DFT results

| compound | theory | conduction-band offset (HfSeS minus Mo0.5W0.5Se2) [eV] |
|---|---|---|
| HfSeS/Mo0.5W0.5Se2 bilayer | r²SCAN+rVV10 with HSE06 band edges | -1.018 |